Q: What does DFT (PBEsol) give for Cl substituting for Se in KBiSeTe [R3m] (1 in 7) (remark: doubtful)?
A: The substitutional energy is -0.49 eV.

Task: estimate the PET-MAD-S 1.6 (machine-learned potential) result for Hf_In (6-fold site) in Pt2In3 [No. 164] (1-in-18 replacement).
Answer: substitutional energy -0.93 eV

Q: What does MACE-MPA-0 (machine-learned potential) give for Ga_Zn in Cd4ZnO5 [No. 160] (1-in-4 replacement)?
A: The substitutional energy is -1.19 eV.

Q: What does DFT (PBEsol) give for P_N in CuNO3 (copper(I) nitrate) [No. 167] (1-in-8 replacement)?
A: The substitutional energy is -4.57 eV.

Task: estimate the r2SCAN meta-GGA result for Lu_Hf (15-fold site) in Hf2TiPd4As4 [No. 1] (1-in-6 replacement).
Answer: substitutional energy -0.58 eV

Q: What does DFT-LDA give for Sn_Al in InGaAl2N4 [No. 121] (1-in-8 replacement) (remark: doubtful: it includes the strain energy of another functional's geometry)?
A: The substitutional energy is 4.60 eV.

Q: What does r²SCAN+D3(BJ) give for Bi_Tc in SrTcO3 [No. 12] (1-in-6 replacement)?
A: The substitutional energy is 3.31 eV.

Q: What does r2SCAN meta-GGA give for Y_Pb in rock salt lead selenide (1-in-16 replacement) (remark: doubtful)?
A: The substitutional energy is -2.90 eV.

Task: estimate the HSE06 hybrid DFT result for O_N in MgTaN2 [No. 141] (1-in-16 replacement).
Answer: substitutional energy -2.20 eV

Q: What does OFR2 give for a substitutional vanadium impurity at the titanium site (14-fold site) in Ti3NbMn4 [No. 47] (1-in-12 replacement) (remark: doubtful: it includes the strain energy of another functional's geometry)?
A: The substitutional energy is -0.08 eV.

Task: estimate the r²SCAN+rVV10 result for Cu substituting for Pd in MgScPd4Ga2 [P4/mmm] (1 in 16) (remark: doubtful: it includes the strain energy of another functional's geometry).
Answer: substitutional energy 1.09 eV

Task: estimate the r2SCAN meta-GGA result for vanadium on a lattice site (16-fold site) in Nb (niobium) [No. 194] (1-in-36 replacement).
Answer: substitutional energy 1.14 eV